the PdPtTe$_4$(001) surface (No. 14) (13.3 Å film) was studied in HSE06 (remark: doubtful), where its work function equals 4.63 eV.

A (100) surface slab of cobalt monophosphide (CoP) (about 8 Å thick) was studied in PBEsol, where its work function equals 5.17 eV.

A (111) slab of auricupride (Cu$_3$Au) (4.4 Å film) was studied in PBE, where its work function equals 4.95 eV.

A (100) surface slab of PbMg (about 11 Å thick (on the ordered crystal's own axes), with Li for the outermost Mg) was studied in WC, where its work function equals 3.41 eV.